Calculated properties

GaB2NAs2 (space group P3m1), at 6 GPa by HSE → mean atomic volume 12.5 A^3/atom